Computed values

| Compound | Space group | System | experiment | Functional | Calculated largest gap near E_F [eV] | Calculated HOMO-LUMO energy gap ΔE_HL [eV] |
|---|---|---|---|---|---|---|
| K2TaNbO6 | No. 107 | - | KTa0.5Nb0.5O3 (alloy): band gap 3.6 eV | DFT (PBEsol) | 1.781 | 1.781 |
| Zn6S5Se | C2 | neutral Se-on-S antisite (site 1 of 3), 36-atom cell | - | TASK | 3.530 | 3.530 |
| rhombohedral KNbO3 | R3m | La substituting for K, 1 in 7 | - | HSE06 hybrid DFT | 3.115 | 0.000 |
| scheelite-type BaMoO4 | - | W-on-Mo substitution, 1 out of 4 | undoped BaMoO4 (scheelite, I41/a): optical gap 4.47 eV (powder, ball-milled 30 min at 850 rpm, crystallite size 27 nm, UV-Vis absorption) | HISS | 6.529 | 6.529 |
| HfVF6 | Fm-3m | Cl substituting for F, 16.7% Cl | - | GW (G₀W₀@r2SCAN) | 4.882 | 4.882 |
| rock-salt BaO | Fm-3m | H substituting for O, 1 in 16 | undoped BaO (Fm-3m): band gap 3.8 eV | HSE06 hybrid DFT | 3.231 | 0.000 |
| Sr3NiPtO6 | No. 167 | - | - | r2SCAN meta-GGA | 2.186 | 2.186 |
| YCuPbS3 | No. 62 | Sn-on-Pb substitution, 1 out of 8 | - | HSE06 hybrid DFT | 2.445 | 2.445 |
| PtGeTe | P213 | neutral Te vacancy, 24-atom cell | - | HSE12s | 0.345 | 0.345 |
| Sc4Al4SO11 | P1 | close pair | - | r2SCAN+D3(BJ) | 3.773 | 3.773 |
| Cd5S4Se | No. 8 | - | - | HSE06@PBE | 1.547 | 1.547 |
| FeVO4 | No. 119 | Cl-on-O substitution, 1 out of 16 | undoped FeVO4 (phase I, P-1): band gap 2.1 eV | MS1 | 1.169 | 0.050 |